DFT results

formula	symmetry	method	E_f [eV atom⁻¹]
Cr2 Mo2 V5	P-1	r2SCAN	0.00
Al1 Cl4 Li1 O6 S3	Pnma	r2SCAN+rVV10	-1.46
C10H32CoN6O16S2	P-1	r2SCAN+U+rVV10	-0.73
Fe1 Ru1 Sc4	P4/mmm	r2SCAN	-0.24
ZrNi4Ru	F-43m	r2SCAN	-0.24
Co1 F6 Mg1 Ni1	P-31c	r2SCAN+U	-2.80
Ca1 La3 Rh2 Si6	P6/mmm	r2SCAN	-0.91
Y3Ga2Al	Pnma	r2SCAN	-0.62
Mn1 Pd6 Pt1	Fm-3m	r2SCAN	-0.22
Nb5 Pd2 Ta4	P-1	r2SCAN	-0.08
Ho3Os4Si13	Pm-3n	r2SCAN	-0.46
Ba3CaPa2N6	C2/m	r2SCAN	-1.36
K2 O6 Pu3	C2/m	r2SCAN+U	-2.96
Ti4Co3Zn	Pmmm	r2SCAN	-0.34
Co6 Fe5 Mn1	Immm	r2SCAN	-0.23
Ga3 Hf3 Nb2	P63/mcm	r2SCAN	-0.54
Cl1 O2 Sb1 V1	P21/m	r2SCAN+U	-1.60
Ag1 Mg2 Pd5	I4/mmm	r2SCAN	-0.44
Br6 Cs1 Np1 Sr1	P-31c	r2SCAN+U	-2.13
Ag1 Ba1 Pu1 Se3	Cmcm	r2SCAN+rVV10	-1.70
N1 P3 Te4 Y8	R-3m	r2SCAN	-1.72
Ba2YNbO6	Pn-3	r2SCAN	-3.40
BaZnIn4	Cmcm	r2SCAN	-0.34
La15Y4Mg	P4/mmm	r2SCAN	-0.02